Computed values

Task: estimate the HSE06 hybrid DFT result for SrIn3 (No. 166).
Answer: computed band gap 0.00 eV

Q: What does HSE06 hybrid DFT give for Ti2VSi2 (No. 127) (remark: without LO-TO splitting)?
A: The highest Γ-point phonon frequency is 505 cm-1.